Calculated properties

Calculations on an SnS-type monolayer of GeS (at -4% biaxial strain, relaxed from a polar start) with PBEsol (remark: not checked against measurements) yield a 2D membrane stress in the armchair (AC) direction (+ tensile, − compressive) of -3.00 N/m and a zigzag component of the 2D stress (tension taken as positive) of -4.26 N/m.